Simulation summary

With r2SCAN+rVV10, we obtain for BiCaBa in P4/nmm, #129 a ρ × λ (worst axis) of 114 ×10⁻¹⁶ Ω m² and a transport spin polarization P$_t$ of 79 %.

With DFT-r2SCAN, we obtain for Pt$_4$La$_3$Ge$_4$ in Immm, #71 a ρ × λ (worst axis) of 25.9 ×10⁻¹⁶ Ω m².

Calculations on FeZn13 in C2/m with DFT-r2SCAN yield a ρ × λ (worst axis) of 19.6 ×10⁻¹⁶ Ω m² and a transport spin polarization P$_t$ of 48 %.

With DFT-r2SCAN, we obtain for Ga$_6$IrLa in P4/mmm, #123 a ρ × λ (worst axis) of 21.9 ×10⁻¹⁶ Ω m².

With DFT-r2SCAN, we obtain for Ga6PdCe in P4/mmm a ρ × λ (worst axis) of 33.8 ×10⁻¹⁶ Ω m² and a transport spin polarization P$_t$ of -18 %.

With DFT-r2SCAN, we obtain for Pt$_2$B in Pnnm, #58 a ρ × λ (worst axis) of 19.4 ×10⁻¹⁶ Ω m².

With DFT-r2SCAN, we obtain for CdRb$_3$F$_6$ in P2$_1$/c, #14 a ρ × λ (worst axis) of 57.9 ×10⁻¹⁶ Ω m² and a transport spin polarization P$_t$ of -100 %.

Calculations on Ag$_3$Ni$_2$La in P6/mmm, #191 with DFT-r2SCAN yield a ρ × λ (worst axis) of 24.1 ×10⁻¹⁶ Ω m².

With DFT-r2SCAN, we obtain for Al$_6$NiFe$_5$ in Cmmm, #65 a ρ × λ (worst axis) of 23.6 ×10⁻¹⁶ Ω m² and a transport spin polarization P$_t$ of -15 %.

Calculations on IrCaSi$_3$ in I4mm, #107 with DFT-r2SCAN yield a ρ × λ (worst axis) of 17.7 ×10⁻¹⁶ Ω m².

Calculations on AlCuMg in Cmcm, #63 with DFT-r2SCAN yield a ρ × λ (worst axis) of 16.2 ×10⁻¹⁶ Ω m².

With r2SCAN+rVV10, we obtain for BiLa$_4$TeSe$_2$ in P2/m, #10 a ρ × λ (worst axis) of 34.9 ×10⁻¹⁶ Ω m².

Calculations on BaSrRhCu in R3m with r2SCAN+rVV10 yield a ρ × λ (worst axis) of 54.5 ×10⁻¹⁶ Ω m².

Calculations on Au$_2$AgRhSr$_8$ in P2/m, #10 with DFT-r2SCAN yield a ρ × λ (worst axis) of 48.4 ×10⁻¹⁶ Ω m².

Calculations on Ir2TiSi in Cmcm with DFT-r2SCAN yield a ρ × λ (worst axis) of 95.2 ×10⁻¹⁶ Ω m².

With DFT-r2SCAN, we obtain for Au$_2$AgY$_5$ in I4/mcm, #140 a ρ × λ (worst axis) of 27.5 ×10⁻¹⁶ Ω m² and a transport spin polarization P$_t$ of -6 %.

Calculations on Ba2Au3Ge in Pmm2 with DFT-r2SCAN yield a ρ × λ (worst axis) of 32.0 ×10⁻¹⁶ Ω m².

Calculations on Ru$_2$CaSrSi$_4$ in Pm, #6 with DFT-r2SCAN yield a ρ × λ (worst axis) of 32.3 ×10⁻¹⁶ Ω m².

Calculations on Ga2PdHo in Cmcm with DFT-r2SCAN yield a ρ × λ (worst axis) of 17.0 ×10⁻¹⁶ Ω m².

With DFT-r2SCAN, we obtain for CuNiBaGe in R3m, #160 a ρ × λ (worst axis) of 85.5 ×10⁻¹⁶ Ω m².

Calculations on Sn$_2$Sc$_2$Y$_2$N in I4/mmm, #139 with DFT-r2SCAN yield a ρ × λ (worst axis) of 49.7 ×10⁻¹⁶ Ω m² and a transport spin polarization P$_t$ of 70 %.

With DFT-r2SCAN, we obtain for Ga$_2$Co$_3$Fe$_3$ in Pmmm, #47 a ρ × λ (worst axis) of 16.4 ×10⁻¹⁶ Ω m² and a transport spin polarization P$_t$ of 81 %.

With DFT-r2SCAN, we obtain for InScY$_4$ in P2$_1$/m, #11 a ρ × λ (worst axis) of 43.3 ×10⁻¹⁶ Ω m² and a transport spin polarization P$_t$ of -7 %.

Calculations on Sc2CoAgGa4 in Amm2 with DFT-r2SCAN yield a ρ × λ (worst axis) of 29.6 ×10⁻¹⁶ Ω m².

With DFT-r2SCAN, we obtain for AuAg$_2$Sr in Cmcm, #63 a ρ × λ (worst axis) of 32.7 ×10⁻¹⁶ Ω m².

With DFT-r2SCAN, we obtain for Mn$_9$Zr$_2$Hf in P3m1, #156 a ρ × λ (worst axis) of 59.6 ×10⁻¹⁶ Ω m².

With DFT-r2SCAN, we obtain for Sc$_4$BS$_3$ in Cmmm, #65 a ρ × λ (worst axis) of 24.3 ×10⁻¹⁶ Ω m².

Calculations on Y2NiGa3 in P3m1 with DFT-r2SCAN yield a ρ × λ (worst axis) of 36.7 ×10⁻¹⁶ Ω m².

With DFT-r2SCAN, we obtain for CuZr$_4$P in P4/mcc, #124 a ρ × λ (worst axis) of 22.0 ×10⁻¹⁶ Ω m².

With DFT-r2SCAN, we obtain for Au$_4$CuSr$_2$Si$_3$ in P-4m2, #115 a ρ × λ (worst axis) of 32.3 ×10⁻¹⁶ Ω m².

With DFT-r2SCAN, we obtain for Al$_2$MnU in Cmcm, #63 a ρ × λ (worst axis) of 27.2 ×10⁻¹⁶ Ω m² and a transport spin polarization P$_t$ of -5 %.

With DFT-r2SCAN, we obtain for Ga$_4$Zr$_8$CN$_3$ in P-3m1, #164 a ρ × λ (worst axis) of 32.1 ×10⁻¹⁶ Ω m².